First-principles data

When the (100) surface of SrInP (space group Pnma) (3.7 Å film) is calculated with SCAN+rVV10, the electron affinity is 3.23 eV.
When a (101)-oriented SrRhGa surface (space group P4/nmm, no. 129) (15.0 Å thick) is calculated with MVS, the density of states within about 0.2 eV of the Fermi level is 0.446 states/eV per atom.
When a neutral Sn vacancy in U2Ir2Sn (space group P4/mbm) (30-atom cell) is calculated with GGA-PBEsol, the density of states within about 0.4 eV of the Fermi level is 2.259 states/eV per atom, the spin polarisation near the Fermi level is 36.82 % and the largest spin moment on one atom is 0.720 μB.
When SrS<sub>3</sub> (space group P-42<sub>1</sub>m, no. 113) is calculated with GGA-PBEsol, the volume is 21.3 Å³/atom.
When a (001)-cut slab of ScNbGe (thickness ≈ 7 Å, indices referred to the ordered cell, As substituted for the outermost Sc) is calculated with GGA-PBEsol, the work function is 4.43 eV.
When AgAl (space group C2/m, no. 12) is calculated with r²SCAN, the density of states within about 0.2 eV of the Fermi level is 0.253 states/eV per atom.
We ran GGA-PBEsol on a two-dimensional crystal of PtS<sub>2</sub> and found that its electron affinity is 4.60 eV.
We ran r²SCAN on an Al dopant on a Mg site in Mg<sub>4</sub>Pd<sub>3</sub>In (space group P4/mmm, no. 123) (substitution level 1/16) and found that its density of states within about 0.4 eV of the Fermi level is 0.321 states/eV per atom.
We ran GGA-PBEsol on a (10-10)-oriented TaCrAlC surface (space group P6<sub>3</sub>mc, no. 186) (7.7 Å thick) and found that its work function is 4.22 eV.
When the (11-20) surface of NaPrS2 (space group R-3m) (8.1 Å film) is calculated with GGA-PBEsol, the surface energy is 0.79 J/m2.
We ran r²SCAN on a (001)-oriented RuPd<sub>2</sub>NiGe<sub>2</sub> surface (space group P4<sub>2</sub>/nmc, no. 137) (12.7 Å thick) and found that its mean distance to the nearest neighbour is 2.466 Å, its distance between the film's outermost nuclei is 10.56 Å and its shortest distance between two atoms is 2.415 Å.
We ran r2SCAN+SOC on a (010)-oriented Pd<sub>5</sub>Au surface (space group C2/m, no. 12) (4.1 Å thick) (remark: doubtful: it includes the strain energy of another functional's geometry) and found that its surface energy is 1.76 J/m2.
When La substituting for Ta in Ta3Sn (space group Pm-3n) (1 in 24) is calculated with DFT-LDA (remark: doubtful: it includes the strain energy of another functional's geometry), the substitution energy is 2.05 eV.
When a Mg dopant on an Al site (6-fold site) in delta-Pd<sub>2</sub>Al<sub>3</sub> (space group P-3m1, no. 164) (substitution level 1/27) is calculated with vdW-DF-cx, the density of states within about 0.4 eV of the Fermi level is 0.246 states/eV per atom.
We ran r2SCAN+rVV10 on a (110)-oriented Sc<sub>3</sub>PdNi<sub>2</sub> surface (space group P4/mmm, no. 123) (6.7 Å thick) and found that its surface energy is 1.60 J/m2.
When CsLiSeO<sub>4</sub> (space group F-43m, no. 216) is calculated with GGA-PBEsol, the bulk modulus is 36 GPa.
When Ti<sub>4</sub>IrAu (space group P4/mmm, no. 123) is calculated with HSE, the density of states within about 0.2 eV of the Fermi level is 0.325 states/eV per atom.
We ran HSE on a Sn dopant on a Pd site in Pd<sub>2</sub>In<sub>3</sub> (space group P-3m1, no. 164) (dopant: Sn, 16.7%) and found that its density of states within about 0.4 eV of the Fermi level is 0.303 states/eV per atom.
When a (0001)-oriented TaRh<sub>3</sub> surface (space group P6<sub>3</sub>/mmc, no. 194) (8.8 Å thick) is calculated with HSE, the work function is 4.72 eV.
When neutral O at an interstitial site in Sr<sub>2</sub>Pd<sub>3</sub>AgBi<sub>4</sub> (space group P-4m2, no. 115) (30-atom supercell) is calculated with vdW-DF2, the density of states within about 0.4 eV of the Fermi level is 0.431 states/eV per atom.
We ran GGA-PBEsol on a Zn dopant on a Ni site in L21 ScNi<sub>2</sub>Al (substitution level 1/16) and found that its substitution energy is 0.58 eV.
When As substituting for Si in V5MnSi2 (space group P-4m2) (1 in 8) is calculated with GGA-PBEsol, the substitution energy is 0.14 eV.
We ran r²SCAN on Mo substituting for Ta (site 1 of 3) in Ta5In (space group C2/m) (1 in 20) and found that its substitution energy is -0.06 eV.
We ran r²SCAN on the (11-20) surface of Hf2InN (space group R3m) (8.0 Å film) and found that its density of states within about 0.2 eV of the Fermi level is 0.615 states/eV per atom.